Simulation summary

When B<sub>6</sub>N<sub>5</sub>P (No. 146) (-3.6% biaxial strain in the (0001) plane) is calculated with GGA-PBEsol, the harmonic mean of the directional hole effective masses is 0.748 m0, the energy difference ΔE with respect to the unstrained lattice is 53.23 meV atom⁻¹ and the mean in-plane stress (negative in compression) is -37.04 GPa.
When CsCl-type CsAu (Pm-3m) (at 1 GPa) is calculated with GLLB-SC, the harmonic mean of the directional hole effective masses is 0.275 m0.
We ran GGA-PBE on Al<sub>2</sub>Ga<sub>3</sub>InP<sub>6</sub> (No. 8) and found that its harmonic mean of the directional hole effective masses is 0.247 m0.
We ran GGA-PBEsol on GaAlB2N4 (Cm) (-1.2% biaxial strain in the (001) plane) and found that its harmonic mean of the directional hole effective masses is 0.700 m0, its energy difference ΔE with respect to the unstrained lattice is 4.142 meV atom⁻¹ and its mean in-plane stress (negative in compression) is -6.570 GPa.